Hf2N2Se (P-3m1), at 600 K
functional: r²SCAN
cutoff frequency for 50% of the phonon heat transport: 96 cm^-1
cutoff frequency for 90% of the phonon heat transport: 189 cm^-1

AgInGeS4 (I-4), at 300 K
functional: r2SCAN+rVV10
cutoff frequency for 50% of the phonon heat transport: 27 cm^-1
cutoff frequency for 90% of the phonon heat transport: 75 cm^-1

CrSe4TiV (Cm), calculated at 300 K
functional: r²SCAN
cutoff frequency for 50% of the phonon heat transport: 62 cm^-1
cutoff frequency for 90% of the phonon heat transport: 131 cm^-1

CaLiMgN3Si (C2/m), calculated at 600 K
functional: r²SCAN
cutoff frequency for 50% of the phonon heat transport: 107 cm^-1
cutoff frequency for 90% of the phonon heat transport: 440 cm^-1

SrCa5Te6 (C2/m), at 300 K
functional: r2SCAN+rVV10
cutoff frequency for 50% of the phonon heat transport: 44 cm^-1
cutoff frequency for 90% of the phonon heat transport: 85 cm^-1

Ba3N7P3 (P2/c), calculated at 300 K
functional: r²SCAN
cutoff frequency for 50% of the phonon heat transport: 50 cm^-1
cutoff frequency for 90% of the phonon heat transport: 336 cm^-1

Zn5SeS4 (I-4m2), at 300 K
functional: r²SCAN
cutoff frequency for 50% of the phonon heat transport: 44 cm^-1
cutoff frequency for 90% of the phonon heat transport: 93 cm^-1

rocksalt lutetium(III) nitride, calculated at 300 K
functional: r²SCAN
cutoff frequency for 50% of the phonon heat transport: 118 cm^-1
cutoff frequency for 90% of the phonon heat transport: 200 cm^-1

CrN2Sc (R-3m), calculated at 600 K
functional: r²SCAN
cutoff frequency for 50% of the phonon heat transport: 157 cm^-1
cutoff frequency for 90% of the phonon heat transport: 363 cm^-1

gadolinium disulfide (P21/c), calculated at 300 K
functional: r²SCAN
cutoff frequency for 50% of the phonon heat transport: 50 cm^-1
cutoff frequency for 90% of the phonon heat transport: 131 cm^-1

brown phase BaCuNd2O5, calculated at 300 K
functional: r²SCAN
cutoff frequency for 50% of the phonon heat transport: 62 cm^-1
cutoff frequency for 90% of the phonon heat transport: 246 cm^-1

rhombohedral bismuth(III) iodide (R-3), calculated at 300 K
functional: r2SCAN+rVV10
cutoff frequency for 50% of the phonon heat transport: 19 cm^-1
cutoff frequency for 90% of the phonon heat transport: 50 cm^-1

NiCo5S8 (F-43m), at 300 K
functional: r²SCAN
cutoff frequency for 50% of the phonon heat transport: 76 cm^-1
cutoff frequency for 90% of the phonon heat transport: 176 cm^-1

GeSSb (Pnna), calculated at 600 K
functional: r2SCAN+rVV10
cutoff frequency for 50% of the phonon heat transport: 23 cm^-1
cutoff frequency for 90% of the phonon heat transport: 69 cm^-1

AlO6RuSr2 (Fm-3m), calculated at 300 K
functional: r²SCAN
cutoff frequency for 50% of the phonon heat transport: 125 cm^-1
cutoff frequency for 90% of the phonon heat transport: 357 cm^-1

AlNiS2 (I212121), calculated at 600 K
functional: r²SCAN
cutoff frequency for 50% of the phonon heat transport: 44 cm^-1
cutoff frequency for 90% of the phonon heat transport: 118 cm^-1

BeHgS2 (Pna21), calculated at 600 K
functional: r²SCAN
cutoff frequency for 50% of the phonon heat transport: 30 cm^-1
cutoff frequency for 90% of the phonon heat transport: 206 cm^-1

As4K8Ti (Fd-3m), calculated at 300 K
functional: r2SCAN+rVV10
cutoff frequency for 50% of the phonon heat transport: 31 cm^-1
cutoff frequency for 90% of the phonon heat transport: 97 cm^-1

SmOCl (P4/nmm), at 600 K
functional: r²SCAN
cutoff frequency for 50% of the phonon heat transport: 87 cm^-1
cutoff frequency for 90% of the phonon heat transport: 428 cm^-1

LaO12Sb5 (R-3m), calculated at 600 K
functional: r²SCAN
cutoff frequency for 50% of the phonon heat transport: 52 cm^-1
cutoff frequency for 90% of the phonon heat transport: 283 cm^-1

indium pyrosilicate (Fd-3m), calculated at 300 K
functional: r²SCAN
cutoff frequency for 50% of the phonon heat transport: 90 cm^-1
cutoff frequency for 90% of the phonon heat transport: 523 cm^-1

CoCuO4Pd (Imma), calculated at 600 K
functional: r2SCAN+U
cutoff frequency for 50% of the phonon heat transport: 68 cm^-1
cutoff frequency for 90% of the phonon heat transport: 233 cm^-1

Th3Bi4 (I-43d), at 300 K
functional: r2SCAN+rVV10
cutoff frequency for 50% of the phonon heat transport: 41 cm^-1
cutoff frequency for 90% of the phonon heat transport: 93 cm^-1

MoSeTe (R3m), calculated at 600 K
functional: r2SCAN+rVV10
cutoff frequency for 50% of the phonon heat transport: 58 cm^-1
cutoff frequency for 90% of the phonon heat transport: 107 cm^-1

manganese monoboride (Cmcm), calculated at 300 K
functional: r²SCAN
cutoff frequency for 50% of the phonon heat transport: 163 cm^-1
cutoff frequency for 90% of the phonon heat transport: 236 cm^-1

BaSnSi2O6 (Cmcm), at 600 K
functional: r²SCAN
cutoff frequency for 50% of the phonon heat transport: 58 cm^-1
cutoff frequency for 90% of the phonon heat transport: 591 cm^-1

Ba2SiTe2Se2 (P21/m), at 600 K
functional: r2SCAN+rVV10
cutoff frequency for 50% of the phonon heat transport: 28 cm^-1
cutoff frequency for 90% of the phonon heat transport: 90 cm^-1

AsIrO6Zn (P-31c), calculated at 600 K
functional: r²SCAN
cutoff frequency for 50% of the phonon heat transport: 66 cm^-1
cutoff frequency for 90% of the phonon heat transport: 191 cm^-1

In3Mg2MnS8 (C2/m), calculated at 600 K
functional: r²SCAN
cutoff frequency for 50% of the phonon heat transport: 38 cm^-1
cutoff frequency for 90% of the phonon heat transport: 110 cm^-1

HfNI (R-3m), at 600 K
functional: r2SCAN+rVV10
cutoff frequency for 50% of the phonon heat transport: 62 cm^-1
cutoff frequency for 90% of the phonon heat transport: 125 cm^-1

In2O3 (Pbca), at 300 K
functional: r²SCAN
cutoff frequency for 50% of the phonon heat transport: 61 cm^-1
cutoff frequency for 90% of the phonon heat transport: 152 cm^-1

molybdic anhydride (P63), calculated at 600 K
functional: r²SCAN
cutoff frequency for 50% of the phonon heat transport: 77 cm^-1
cutoff frequency for 90% of the phonon heat transport: 241 cm^-1